First-principles data

HSE06 ΔSCF run on orthorhombic Hf0.5Zr0.5O2(100) on amorphous SiO2, O atom (bonded to 1 Si at 1.58 Å and 1 Hf at 2.07 Å with an angle of 97°; 4.7 Å from the defect's centre; 0.5 Å into the amorphous SiO2 from the interface) at an O vacancy (charge 0; 3.0 Å into the orthorhombic Hf0.5Zr0.5O2 from the interface) in a stack (remark: atoms' shifts narrowly missed their lab check; one small model of the interface; the alloy is an ordered stand-in) finished: O 1s core-level shift (CLS) referenced to the same atom in the defect-free cell = 0.00 eV
r2SCAN+rVV10 run on α-cristobalite SiO2(101) with 4.9 single silanols per nm², band of the O-H stretch of OH bonded to Si (one mode per cell) at the reacting site after the step O-HfCl3* + iPrOH → O-HfCl2(OiPr)* + HCl (earlier: HfCl4 binds at O-H and loses Cl as HCl), 1.6 nm² cell (remark: not checked against measurements; the product may have lower forms) finished: I_IR per cell (E ⊥ surface) = 3.5 km/mol
r2SCAN+rVV10 with HSE06 band edges run on Ge4SeS3 [P-1], B on Ge's site, an ordered alloy, on the 2i site with 2 S + 1 Se neighbours at a mean 2.47 Å (remark: a lower state may be missing; this method missed its lab check) finished: (+1/−1) defect level above the top of the valence band = 1.06 eV, (+1/−1) defect level below the bottom of the conduction band = 0.56 eV
RPBE//rev-vdW-DF2 run on Cu(dmap)2 adsorbed on Al-terminated θ-CuAl2(001) precovered with 5.5 C2H5 per nm², 1.83 nm² cell, dmap: 1-dimethylamino-2-propoxide (remark: the same calculation in rev-vdW-DF2 missed its lab check on clean surfaces; the surface itself rearranges; the layer rearranges into a higher form than its reference, and a lower one may exist; an adsorbed state may be short-lived; it may split as it lands; a bond is so stretched that an adsorbate may be little more than its pieces; the clean surface was searched harder than the layer) finished: shift in adsorption energy vs. the clean surface (positive if weaker) = 5.66 eV